Within PBE, the (010) surface of PtNiGe2 in Pmc21 (17.9 Å film) (remark: doubtful: it includes the strain energy of another functional's geometry) is found to have a surface energy of 1.6 J/m2.
a Pt2Mo-type VNi2(010) slab in Immm (8.8 Å film) was studied in PBEsol, where its surface energy equals 3.2 J/m2.